Calculated properties

4H-SiC, ruthenium in an interstitial position, total magnetic moment 1 μB for q = -1 and 0 μB for q = -2 / HISS (remark: such values missed their lab check) / vertical emission energy if radiative (electron capture at charge -1) 0.17 eV / vertical photoionization energy (electron release from charge -2) 1.36 eV / vertical emission energy if radiative (hole capture at charge -2) 2.32 eV / vertical photoionization energy (hole release from charge -1) 3.51 eV
rutile TiO2 (P42/mnm), Co on Ti's site, net spin 2 μB at charge +1 and 1 μB at charge 0 / HSE06 (remark: one charge is never the lowest (negative U); the same atoms are lower as another defect; depends on the cell's size; such energies were too low in their lab check) / vertical emission energy if radiative (electron capture at charge +1) 1.77 eV